Simulation summary

GGA-PBEsol gives Ca_{Pt} (q = 0) in Ca3Ga9Pt2 (C2/m) (28-atom supercell) a N(E) within ~0.4 eV of E_F of 0.282 states/eV per atom.

r²SCAN gives As4BaMg2Sr2 (C2/m) an enthalpy of mixing ΔH_mix from the C2/m end members Ba3Mg2As4 and Sr3Mg2As4 of 21.84 meV atom⁻¹.